With r2SCAN+rVV10, we obtain for Mg2HgCdS4 (No. 115) a net magnetization of 0.0 μB/atom. Calculations on Zr3Si (P42/n) with r2SCAN+rVV10 yield a net magnetization of 0.0 μB/atom.